DFT results

At the rev-vdW-DF2 level, Rh(acac)(cod) adsorbed on Rh(111) precovered with 0.6 acac per nm² (1.57 nm² cell, acac: acetylacetonate, cod: 1,5-cyclooctadiene) shows a length of the longest Rh-C bond within the adsorbed species of 2.15 Å.